Simulation summary

[optB88-vdW//PBE0-D3(BJ)] gas-phase reaction Ir(acac)(cod) → Ir(CH3)(cod) + CH3C(O)CHCO, acac: acetylacetonate, cod: 1,5-cyclooctadiene (remark: not checked against measurements): reaction enthalpy at 298 K = 297.3 kJ/mol
[ωB97M-V//ωB97X-D3(BJ)] reaction PtBr2(CO)2(g) → PtBr(CO)2(g) + Br(g) (remark: not checked against measurements): bond dissociation energy at 0 K = 2.75 eV